{"formula": "bismuth ferrite", "sg": "#9", "xc": "r2SCAN", "largest altermagnetic splitting [eV]": 0.13, "mean altermagnetic splitting [eV]": 0.030, "lead of the best altermagnetic order over the best other [meV per magnetic atom]": 14.4}
{"formula": "CaCu2B2O6", "sg": "#121", "xc": "r²SCAN+U", "largest altermagnetic splitting [eV]": 0.06, "mean altermagnetic splitting [eV]": 0.006, "lead of the best altermagnetic order over the best other [meV per magnetic atom]": 0.1}